Computed values

HISS run on InGeS3, Te substituting for S in a sheet, 4.17% Te finished: computed width of the largest electronic gap close to EF = 3.014 eV, computed energy gap between occupied and unoccupied states = 3.014 eV